Compound	Symmetry	System	Method	Remark	Work function Φ [eV]
HfRhPtIn	-	(100) film, about 8 Å thick, with Tl for the outermost In	DFT-HSE06	-	4.27
V4W3	I4/mmm	(101) surface, 9.1 Å film	DFT-PBEsol	-	4.09
(100)-oriented CsK2Au2 surface	No. 36	7.7 Å thick film	HSE12s	-	1.89
ZrIr4Sn6	-	(001)-oriented film, slab thickness of about 10 Å, surface indexed in the ordered cell	DFT-PBEsol	-	4.59
TiNbMo2N4	P-6m2	(11-20) surface, 7.1 Å film	vdW-DF-cx	-	3.58
(100)-oriented LaPdGeP surface	No. 129	10.4 Å thick film	HSE12s	-	3.67
Mg6RhBi2	P-62m	(10-10) surface, 7.0 Å film	HSE03	doubtful	3.77
Hf2Zn2Ga	Cmmm	(110) surface, 8.0 Å film	DFT (LDA)	-	4.03
(010)-oriented Mg2PdAu6 surface	No. 12	7.9 Å thick film	DFT-r2SCAN	-	4.43
(100)-oriented SrAg2GaS4 surface	No. 121	6.7 Å thick film	HISS	-	6.87
FeAuSb4	P21/c	(010) surface, 12.8 Å film	MS0	doubtful	4.23
PtBiS	P213	(001) surface, 9.4 Å film	DFT (LDA)	-	4.72
(101)-oriented Ag5Cu4 surface	No. 139	11.3 Å thick film	r2SCAN+SOC	-	4.22
InGeS3	-	Zn substituting for In in a sheet, 1 out of 8	DFT-PBEsol	-	6.23
(001)-oriented La3Co surface	No. 62	9.7 Å thick film	r2SCAN+rVV10	-	2.52
(100)-oriented Ag2Zn3Ga2 surface	No. 12	13.0 Å thick film	DFT (LDA)	-	4.59